DFT results

Crystal & Symmetry & System & Functional & Remark & Result \\
\hline
wurtzite Al$_{0.75}$Sc$_{0.25}$N with Zn on 18.8% of the cation sites and compensating vacancies on 6.25% of the N sites & - & stress-free, one quasi-random Al27Sc12Zn9N45 cell, uniform polarization reversal through the layered hexagonal structure & DFT (r2SCAN) & not checked against measurements & switching barrier 72.5 meV per formula unit; energy of the reversed state relative to the start, with the dopants left in place -6.2 meV per formula unit \\
neutral Na atom interacting with a neutral Si atom in vacuum & - & lowest electronic state found, positive if the Si end is positive & scalar-relativistic r²SCAN & - & dipole moment (0.35 Å apart) 1.11 D; dipole moment (0.4 Å apart) 1.03 D; dipole moment (0.45 Å apart) 0.78 D; dipole moment (0.5 Å apart) 0.63 D; dipole moment (0.6 Å apart) -1.71 D; dipole moment (0.7 Å apart) -3.12 D \\
4H-SiC & P6$_3$mc & Cl atom occupying a C lattice site next to a N atom occupying a C lattice site, 4H polytype, charge +2, on the C site with 4 Si at 1.88 to 1.90 Å, atom: Cl with 4 Si at 2.21 to 2.67 Å and 1 N at 2.74 Å, part of the defect & PBEsol ΔSCF on r²SCAN geometries & such values missed their lab check, which had only other elements & core-level Cl 2p binding-energy shift (relative to Cl on C's site at charge +3) -0.71 eV \\
Al & Fm$\bar{3}$m & free-standing wire, 1.58 nm across and running along [111],, 85 atoms per repeat & DFT (r2SCAN) & this method missed its lab check on elements' work functions & work function 4.03 eV \\
neutral Be atom interacting with a neutral Mo atom in vacuum & - & lowest electronic state found, head-on collision, by centre-of-mass energy & scalar-relativistic ωB97M-V & not checked against measurements & distance of closest approach (at 1 eV) 1.810 Å; distance of closest approach (at 3 eV) 1.584 Å; distance of closest approach (at 10 eV) 1.271 Å; distance of closest approach (at 30 eV) 1.011 Å; distance of closest approach (at 100 eV) 0.763 Å; distance of closest approach (at 300 eV) 0.544 Å \\
gaseous MoCl(OH) & - & name: chloro(hydroxo)molybdenum & binary-encounter-Bethe (BEB) theory on Hartree-Fock orbitals with an ωB97M-V threshold & not checked against measurements; Hartree-Fock's electronic state may differ from DFT's & electron-impact ionization rate coefficient (Maxwellian electrons, kT = 2 eV) 3.3e-16 m³/s; electron-impact ionization rate coefficient (Maxwellian electrons, kT = 3 eV) 2.4e-15 m³/s; electron-impact ionization rate coefficient (Maxwellian electrons, kT = 5 eV) 1.5e-14 m³/s; electron-impact ionization rate coefficient (Maxwellian electrons, kT = 10 eV) 7.2e-14 m³/s \\
an isolated pair of neutral Rb and Mo atoms & - & lowest electronic state found & scalar-relativistic r²SCAN & - & energy of the next electron configuration found above the lowest (2 Å apart) 0.31 eV; energy of the next electron configuration found above the lowest (2.2 Å apart) 0.55 eV; energy of the next electron configuration found above the lowest (2.4 Å apart) 0.71 eV; energy of the next electron configuration found above the lowest (2.6 Å apart) 0.70 eV; energy of the next electron configuration found above the lowest (2.8 Å apart) 0.61 eV; energy of the next electron configuration found above the lowest (3 Å apart) 0.55 eV \\
N on O's site in amorphous In-Ga-Zn oxide (In:Ga:Zn = 3:1:1) & - & at an O site originally bonded to Zn at 1.91 Å, Zn at 1.94 Å, In at 2.10 Å & DD-PBE0 & a learned potential made the glass; not checked against measurements, and a related check on crystals missed; one site in one model; may include the glass's own relaxation; includes a lasting rearrangement of the glass & transition level below conduction band (+1/-1) 0.89 eV; transition level above valence band (+1/-1) 2.11 eV \\
amorphous Ga-Zn oxide (Ga:Zn = 1:5) & - & Zn atom (bonded to 4 O at 1.93 to 2.11 Å) (the higher in coupling of 2 such), defect-free, quenched sample 1 & LAK on r²SCAN geometries & such values missed their lab check; a learned potential made the glass & quadrupole coupling C_Q of ⁶⁷Zn 30.0 MHz \\
WO$_2$(OH)(H$_2$O)$_3$⁺ (aq) & - & distorted octahedral, singlet & B3LYP-D4/C-PCM with no outer waters & - & bond length from W to oxo 1.725 Å; bond length from W to hydroxide 1.892 Å; shortest bond length from W to water 2.171 Å; longest bond length from W to water 2.277 Å \\
am-HfO$_2$ with a surface OH concentration of 6.7 per nm² & - & C atom (in C3H7Cl2Si; bonded to 2 H, C and Si) of reacted Si(nPr)Cl3 (split into C3H7Cl2Si (on O) and Cl (on Hf)), coverage 0.84 per nm² & r²SCAN ΔSCF on r²SCAN+rVV10 geometries & its lab check passed, but had no case like this; one small patch, and a learned potential made the glass; other products may be lower & core-level C 1s binding energy (from the vacuum level of the adsorbate-free surface, calibrated to one measured line) 288.89 eV \\
adsorbed CH$_3$CH(CH$_3$)NCH$_2$ on Ni–Si-terminated NiSi(010) (lattice constants ordered b < a < c) & - & - & detailed balance with unit sticking on r²SCAN+rVV10//rev-vdW-DF2 & the same calculation in rev-vdW-DF2 missed its lab check on binding energies & log10 of the desorption rate constant in s⁻¹ (200 °C) -11.9; log10 of the desorption rate constant in s⁻¹ (300 °C) -6.7; log10 of the desorption rate constant in s⁻¹ (400 °C) -3.0 \\
gas-phase SiCl(CH$_3$)$_3$···AlH$_3$ adduct formed prior to ligand exchange to SiH(CH$_3$)$_3$ and AlH$_2$Cl & - & singlet & PW6B95-D3(BJ)//ωB97X-D3(BJ) & not checked against measurements & enthalpy at 298 K relative to the separated reactants -49.1 kJ/mol \\
gas-phase reaction Ta(NEt)Br3 → Ta(NEt)Br2 + Br & - & - & PBE0-D3(BJ) & - & Ta-Br distance to the leaving ligand in the reactant 2.432 Å; total Wiberg-Mayer bond order to the leaving ligand 0.99; relaxed force constant of the bond that breaks 226 N/m; Bader charge on the leaving ligand in the reactant -0.54 e; electronic dissociation energy to unrelaxed fragments 450 kJ/mol \\
bare Ru(0001) slab & - & RuO4 adsorbed on a full inhibitor layer of butylamine (bound by BuNH2 → C4H10N* + ½ H2; 2.5 per nm²), 1.57 nm² cell, gas at 10 Pa & transition-state theory on r²SCAN+rVV10 & not checked against measurements; with estimated vibrations & log10 of the equilibrium fractional coverage by the intact molecule, ignoring reactions (250 °C) 0.0 \\
aqueous [VO(C2O4)(OH)(H2O)2] & - & distorted octahedral, singlet, ligand bound by 2 carboxyl O; ligand, in any protonation state: oxalate & ωB97M-V/SMD//B3LYP-D4 with no outer waters & - & lowest Wiberg bond order from V to the ligand's carboxyl O 0.48; highest Wiberg bond order from V to the ligand's carboxyl O 0.58; Wiberg bond order from V to oxo 2.14; Wiberg bond order from V to hydroxide 1.07; lowest Wiberg bond order from V to water 0.15; highest Wiberg bond order from V to water 0.35 \\
Pt & Fm$\bar{3}$m & intrinsic SF on (111), under 2% compressive biaxial strain in the plane & PBEsol on r²SCAN geometries & not checked against measurements & fault energy 239 mJ/m² \\
a-In–Ga–Zn–O with cation ratio In:Ga:Zn = 5:1:3 & - & metal with a share of the trapped electrons at an O vacancy (charge 0) & DFT (r2SCAN) & such values missed their lab check; a learned potential made the glass & size of the quadrupole coupling C_Q of ⁷¹Ga (mean over 4 sites where that is Ga) 17.7 MHz; size of the quadrupole coupling C_Q of ⁷¹Ga (lowest of 4 sites where that is Ga) 12.3 MHz; size of the quadrupole coupling C_Q of ⁷¹Ga (highest of 4 sites where that is Ga) 26.4 MHz; scatter (1σ) of the size of the quadrupole coupling C_Q of ⁷¹Ga (over 4 sites where that is Ga) 6.3 MHz \\
gas-phase dissociative electron attachment e⁻ + SiMe2 → SiMe⁻ + CH3 & - & - & PBE0-D3(BJ)//ωB97X-D3(BJ) & not checked against measurements & thermochemical threshold energy at 0 K 2.16 eV \\
amorphous In-Ga-Zn oxide (In:Ga:Zn = 2:2:1) & - & Ga atom (neighbours O at 1.80, 1.82, 1.85 and 1.93 Å; nearest metal In at 2.97 Å), defect-free, quenched sample 1 & HSE06 ΔSCF on r²SCAN geometries & not checked against measurements; a learned potential made the glass & core-level Ga 2p binding-energy shift (relative to its element's mean in the defect-free film) -0.01 eV \\
neutral O atom interacting with a neutral Rh atom in vacuum & - & lowest electronic state found, the interaction energy over the bare nuclei's repulsion & scalar-relativistic r²SCAN & not checked against measurements & screening function (0.45 Å apart) 0.0849; screening function (0.5 Å apart) 0.0697; screening function (0.6 Å apart) 0.0452; screening function (0.7 Å apart) 0.0285; screening function (0.8 Å apart) 0.0180; screening function (0.9 Å apart) 0.0114 \\
α-quartz SiO$_2$ & P3$_2$21 & As atom occupying a Si lattice site next to an interstitial H atom, net spin 1 μB at charge +1 and 0 μB at charge 0, in a metastable form at charge +1 & DD-r²SCAN & it has rearranged away from the named sites; one charge is never the lowest (negative U); one vibration describes it poorly; such values missed their lab check & Huang Rhys factor (charge +1, from the geometry of charge 0) 10; effective phonon energy (charge +1, along the +1/0 configuration coordinate) 166 meV; Huang Rhys factor (charge 0, from the geometry of charge +1) 12; effective phonon energy (charge 0, along the +1/0 configuration coordinate) 164 meV; emission width at 0 K (electron capture at charge +1) 0.51 eV; emission width at 0 K (hole capture at charge 0) 0.50 eV \\
Ir & Fm$\bar{3}$m & under a constant hydrostatic pressure of 8 GPa, in shear on (111) along [11-2], other stresses relaxed, stress and strain counted from the hydrostatic state & DFT (r2SCAN) & - & strain normal to the plane (at 1.4% shear strain) 0.0 %; strain normal to the plane (at 3.5% shear strain) 0.1 %; strain normal to the plane (at 7% shear strain) 0.4 %; strain normal to the plane (at 10.5% shear strain) 0.8 % \\
cubic diamond (C) & - & interstitial B atom, in its lowest form at each charge & hybrid DFT (HSE06) & a doubtful state & relaxation volume (charge 0) 11.3 Å³; slope of the formation energy with tensile biaxial strain in the (001) plane (charge 0, minimum over orientations) -724 meV/%; slope of the formation energy with tensile biaxial strain in the (001) plane (charge 0, maximum over orientations) -338 meV/%; slope of the formation energy with tensile strain under uniaxial stress along [110] (charge 0, minimum over orientations) -502 meV/%; slope of the formation energy with tensile strain under uniaxial stress along [110] (charge 0, maximum over orientations) -148 meV/% \\